Computed values

With transition-state theory on RPBE//r2SCAN+rVV10, we obtain for the etch step (*O)SiF3 + H2S(g) → *OH + SiF3(SH)(g) (H2S breaking the last Si-O back bond; once the site has reacted with 1 HF) on geminal-silanol-terminated α-quartz SiO2(0001) (9.7 OH nm⁻²) (A_cell = 1.44 nm²) (remark: r2SCAN+rVV10 missed its lab check on barriers) a log10 of the rate of crossing the barrier in s⁻¹ (from the gas at 1 Torr, per free site, 25 °C) of -35.9, a log10 of the rate of crossing the barrier in s⁻¹ (from the gas at 1 Torr, per free site, 250 °C) of -20.2 and a log10 of the rate of crossing the barrier in s⁻¹ (from the gas at 1 Torr, per free site, 600 °C) of -11.6.

With transition-state theory on RPBE//r2SCAN+rVV10, we obtain for the reaction BCl3(g) → BCl2* + Cl* (dissociative adsorption) at two bonded surface atoms (bare Si and bare Si) on otherwise H-terminated Si(110) (in-plane supercell area 1.25 nm²) (remark: r2SCAN+rVV10 missed its lab check on barriers; a barrierless path may exist) a log10 of the rate of crossing the barrier in s⁻¹ (from the gas at 1 Torr, per free site, 400 °C) of -1.3, a log10 of the rate of crossing the barrier in s⁻¹ (from the gas at 1 Torr, per free site, 600 °C) of -0.5, a log10 of the rate of crossing the barrier in s⁻¹ (from the gas at 1 Torr, per free site, 800 °C) of 0.1 and a log10 of the rate of crossing the barrier in s⁻¹ (from the gas at 1 Torr, per free site, 1000 °C) of 0.5.

With transition-state theory on RPBE//r2SCAN+rVV10, we obtain for the etch step (*Si)SiF3 + HF(g) → *SiH + SiF4(g) (HF breaking the last Si-Si back bond; once the site has reacted with 2 HF) on Si0.5Ge0.5(100)-(2×1), with one H on each dimer atom (at the Si that starts bonded to F at 1.58, F at 1.59, F at 1.59 and Si at 2.33 Å, whose 2.33 Å bond breaks, 1.22 nm² cell) (remark: r2SCAN+rVV10 missed its lab check on barriers; one random arrangement of the alloy) a log10 of the rate of crossing the barrier in s⁻¹ (from the gas at 1 Torr, per free site, 25 °C) of -21.6, a log10 of the rate of crossing the barrier in s⁻¹ (from the gas at 1 Torr, per free site, 250 °C) of -11.2 and a log10 of the rate of crossing the barrier in s⁻¹ (from the gas at 1 Torr, per free site, 600 °C) of -5.5.